DFT results

Compound & Space group & System & experimental value & Functional & Remark & Result \\
\hline
orthorhombic In$_{3}$GaSe$_{3}$S & Pmc2$_{1}$, No. 26 & two-dimensional structure, 2 layers & - & r2SCAN+D3(BJ) & doubtful & valence band maximum below the vacuum level 6.03 eV \\
CsCl-type KF & - & - & KF (phase not stated): band gap 10.8 eV (single crystal, direct) & AM05 & - & calculated largest E$_{g}$ near the Fermi energy 6.472 eV; calculated electronic gap between occupied and empty levels 6.472 eV \\